Computed values

* BaLaNO [Pmc21], neutral missing O atom, 32-atom cell, from the pure elements: MACE-MPA-0 (machine-learned potential) (remark: doubtful: it relaxed to a cell whose proportions differ from the given one's by over 8%) formation energy E_f 5.8 eV
* MgRh2Si [Fm-3m], neutral Si-on-Mg antisite, 32-atom cell, from the pure elements: DFT (LDA) (remark: doubtful: it includes the strain energy of another functional's geometry) formation energy E_f 0.4 eV
* Mg4As3 [I-43d], neutral Mg interstitial, 56-atom cell, Mg-rich: PET-MAD-S 1.6 (machine-learned potential) formation energy E_f 0.4 eV
* InGaSeTe [P3m1], neutral missing Se atom (site 2 of 3), 36-atom cell, from the pure elements: rVV10 formation energy E_f 2.5 eV
* indium aluminum arsenide (In5AlAs6) [R3], neutral missing As atom (site 4 of 4), 48-atom cell, from the pure elements: TM (remark: doubtful: it includes the strain energy of another functional's geometry) formation energy E_f 2.6 eV
* calcium zinc silicide (Ca2Zn6Si3) [P31m], neutral Si antisite on the Zn site (4-fold site), 33-atom cell, from the pure elements: DFT-PBEsol formation energy E_f 0.1 eV
* Ca-Ni-Cu-Ga compound Ca2Ni3CuGa4 [P-4m2], neutral Cu antisite on the Ga site (site 3 of 3), 30-atom cell, from the pure elements: hybrid DFT (HSE06) (remark: doubtful: it includes the strain energy of another functional's geometry) formation energy E_f 1.0 eV
* LuWO4Cl [P-1], neutral W vacancy, 28-atom cell, from the pure elements: DFT (r2SCAN) (remark: doubtful: it includes the strain energy of another functional's geometry) formation energy E_f 13.3 eV